DFT results

Within B2GP-PLYP-D3(BJ)//ωB97X-D3(BJ), the gas-phase dissociative ionization e⁻ + AsCl2(hmds) → AsCl(hmds) + Cl⁺ + 2 e⁻ (hmds: bis(trimethylsilyl)amido) (remark: not checked against measurements) is found to have a thermodynamic threshold energy at 0 K of 16.07 eV.